amorphous InGaZnO4 (a-InGaZnO4), Ga atom (bonded to 4 O; 2.62 Å from the defect) at interstitial H (charge -1; as a hydroxyl; nearest metals Ga at 2.3 Å, In at 2.4 Å, Ga at 2.4 Å, Ga at 2.6 Å and In at 3.0 Å) by r2SCAN (remark: not checked against measurements; a learned potential made the glass; metals trap two of the electrons, and in HSE06 such forms are almost never as stable as charge +1; includes a lasting rearrangement of the glass; without the cell's charged background, about 0.2 eV higher per unit of positive charge; with the core hole its sign may differ) -> initial-state Ga 1s binding-energy shift (relative to its element's mean in the defect-free film) 0.14 eV, initial-state Ga 1s binding-energy shift (relative to the same atom without the defect) -0.10 eV